Simulation summary

With transition-state theory on r2SCAN+rVV10 (no better than guessing on published processes), we obtain for the initial uptake of MoCl5 after the inhibitor aniline (100 Pa; a full layer wherever it stays) on clean (0001) surface of cobalt in comparison with amorphous SiO₂ bearing 4.1 OH per square nanometer (precursor pressure at the surface 10 Pa) (remark: this method missed its lab check on sticking probabilities; first steps on ideal surfaces, not a film's selectivity; one patch of a glass that a learned potential made; the slab has a lower form; this approach missed its lab check on selectivity; uptake on Co(0001) may be too high; uptake on SiO2 may be too low) a log10 of the uptake rate on Co(0001) over that on SiO2 (250 °C) of 1.0, a log10 of the uptake rate on Co(0001) over that on SiO2 (400 °C) of 1.8 and a log10 of the uptake rate on Co(0001) over that on SiO2 (550 °C) of 2.2.